First-principles data

Mo2Co3Si4 (Imm2), (100) surface, 7.7 Å film
functional: optPBE-vdW
remark: doubtful: it includes the strain energy of another functional's geometry
E_surf: 2.10 J/m^2

CrF5K2O (#15), neutral V_K, supercell size: 36 atoms
functional: PBEsol
calculated energy separation between the highest filled and lowest empty states: 0.000 eV

CdCu2GeS2Se2 (#5), Ga_Cd, 1 out of 4
functional: LDA
calculated energy separation between the highest filled and lowest empty states: 0.000 eV

lonsdaleite germanium, Cu_Ge, 1 out of 48
functional: PBEsol
substitution energy E_sub: 1.29 eV